First-principles data

We ran TPSS on NbW3S3Se5 [P3m1, #156] (pressurized to 3 GPa) and found that its DOS near EF (about ±0.4 eV) is 0.231 states/eV per atom. When BaZn2 [Imma, #74] is calculated with r2SCAN+SOC, the DOS near EF (about ±0.4 eV) is 0.636 states/eV per atom. We ran r2SCAN+D3(BJ) on Ge4SSe6Te [P3m1] (on the lattice of Pt4SSe6Te) and found that its DOS near EF (about ±0.4 eV) is 0.381 states/eV per atom, its elastic tensor component C11 is 94.15 GPa, its elastic tensor component C12 is 49.28 GPa, its elastic tensor component C13 is 68.27 GPa, its elastic tensor component C33 is 42.65 GPa and its elastic tensor component C44 is 7.22 GPa. When Ba5SrLa2Sn8 [I4/mmm, #139] is calculated with r2SCAN+SOC, the DOS near EF (about ±0.4 eV) is 0.547 states/eV per atom. When Ti5CrMn6 [Immm] (at 7.5 GPa) is calculated with mBEEF, the DOS near EF (about ±0.4 eV) is 0.914 states/eV per atom. When Ir4Rh4Zn4Al3Ge [P-42m, #111] is calculated with optPBE-vdW, the DOS near EF (about ±0.4 eV) is 0.239 states/eV per atom. When VSn3Se8 [P-3m1, #164] is calculated with r2SCAN+D3(BJ), the DOS near EF (about ±0.4 eV) is 0.288 states/eV per atom, the electron spin polarization in an energy window around EF is 69.70 % and the highest spin magnetic moment among all atomic sites is 1.644 μ_B. We ran SCAN on IrRh3Al12 [Imm2, #44] (+1.8% [100]/[001] shear strain) and found that its DOS near EF (about ±0.4 eV) is 0.215 states/eV per atom. We ran GGA-PBEsol on MoPt2Cd [P4/mmm, #123] (at the lattice parameters of CrPt2Cd) and found that its DOS near EF (about ±0.4 eV) is 0.546 states/eV per atom. We ran GGA-PBEsol on PrAg7O12 [Im-3, #204] (+2.25% strain along the [110] axis, no transverse cell relaxation) and found that its DOS near EF (about ±0.4 eV) is 0.362 states/eV per atom, its energy relative to the unstrained structure is 3.805 meV/atom and its uniaxial normal stress (compression negative) is 4.821 GPa. When In4SiS3 [Pmmm] is calculated with r2SCAN+D4, the DOS near EF (about ±0.4 eV) is 0.275 states/eV per atom. We ran DFT-LDA on UCo3 [R-3m, #166] (+3% (0001) biaxial strain) and found that its DOS near EF (about ±0.4 eV) is 1.659 states/eV per atom, its energy relative to the unstrained structure is 29.94 meV/atom and its mean in-plane stress (negative in compression) is 12.20 GPa.